Simulation summary

crystal & system & theory & remark & result \\
\hline
unsupported 6-cation-layer ZrO2 (100) slab cleaved from the monoclinic P21/c phase & with 1 adsorbed NH3 per face in a 28 Å² surface unit cell & r2SCAN+rVV10 & not checked against measurements; sensitive to the arrangement of H & absolute difference in E_vac between the top and bottom surfaces 0.00 eV; ionization energy shift with respect to the bare film (referenced to the bulk band edge, average of both faces) -1.95 eV \\
T-phase (P42/nmc) Hf0.5Zr0.5O2 (110) film with 6 layers of metal ions and vacuum on both sides & indexing cell: 3.6 × 3.6 × 5.2 Å, cation order: alternating Hf/Zr planes, H2O coverage: 1 per 26 Å² cell on each face & HSE06 on r2SCAN+rVV10 geometries & not checked against measurements; it may have no barrier to the lower form; sensitive to the arrangement of H; only metastable & absolute difference in E_vac between the top and bottom surfaces 0.02 eV; ionization energy shift with respect to the bare film (referenced to the bulk band edge, average of both faces) -0.98 eV \\
free-standing (110) slab of nonpolar orthorhombic (Pbcn) HfO2 with 4 cation layers & planes indexed using lattice constants 4.9, 5.7, 5.2 Å, after adsorption of 2 H2O on each face of the 39 Å² cell & LDA on r2SCAN+rVV10 geometries & not checked against measurements; sensitive to the arrangement of H & absolute difference in E_vac between the top and bottom surfaces 0.01 eV \\